Computed values

Within r2SCAN, Mg6PdO8 (magnesium palladium oxide) (Fm-3m, no. 225) is found to have a number of 4d electrons per palladium atom in filled states of 7.9, an occupied Pd 4d band center relative to the valence band maximum of -3.27 eV, a number of 2p electrons per oxygen atom in filled states of 5.3 and an occupied O 2p band center relative to the valence band maximum of -2.17 eV.